Q: What does DFT (r2SCAN) give for Al2Ni9Ti (space group No. 123)?
A: The site-projected magnetic moment of Ti is -0.11 μ_B.

Q: What does r²SCAN+rVV10 give for NbK2Br6 (space group No. 139)?
A: The site-projected magnetic moment of Nb is 0.68 μ_B.

Q: What does r²SCAN+U give for TiCsP2O7 (space group No. 14)?
A: The site-projected magnetic moment of Ti is 0.72 μ_B.

Task: estimate the DFT (r2SCAN) result for KEu2CuS6 (space group Fddd).
Answer: site-projected magnetic moment of Cu -0.20 μ_B

Task: estimate the r²SCAN+U+rVV10 result for ZrMnF6 (space group No. 12).
Answer: site-projected magnetic moment of Mn 4.22 μ_B

Task: estimate the r²SCAN+U result for PuMn2O6 (space group No. 58).
Answer: site-projected magnetic moment of Mn 3.37 μ_B and site-projected magnetic moment of Pu 2.04 μ_B

Task: estimate the r²SCAN+rVV10 result for NpTl3Cl6 (space group No. 14).
Answer: site-projected magnetic moment of Np 3.68 μ_B

Task: estimate the r²SCAN+U result for ReNiF6 (space group No. 148).
Answer: site-projected magnetic moment of Ni -1.74 μ_B, site-projected magnetic moment of Re 1.47 μ_B and site-projected magnetic moment of F 0.04 μ_B

Q: What does DFT (r2SCAN) give for Am3CrN5 (space group No. 140)?
A: The site-projected magnetic moment of Cr is 0.51 μ_B.

Q: What does r²SCAN+U+rVV10 give for CrMnBr6 (space group No. 12)?
A: The site-projected magnetic moment of Mn is 4.15 μ_B and the site-projected magnetic moment of Cr is 2.89 μ_B.

Q: What does r²SCAN+rVV10 give for MnTeSe4 (space group No. 10)?
A: The site-projected magnetic moment of Mn is 3.43 μ_B and the site-projected magnetic moment of Te is 0.03 μ_B.

Q: What does DFT (r2SCAN) give for EuOF (space group No. 129)?
A: The site-projected magnetic moment of Eu is 5.96 μ_B and the site-projected magnetic moment of O is -0.13 μ_B.